{"formula": "AuLaS3Sr", "sg": "Cmcm, no. 63", "case": "fixed SrYAuS3 cell", "xc": "HSE06", "calculated min. direct gap [eV]": 2.473}
{"formula": "AlLa3O", "sg": "Pm-3m, no. 221", "case": "+2.25% [110]/[001] shear strain", "xc": "mBEEF", "density of states within about 0.2 eV of the Fermi energy [states/eV per atom]": 0.621, "elastic strain energy [meV per atom]": 1.218, "stress in shear [GPa]": 0.729}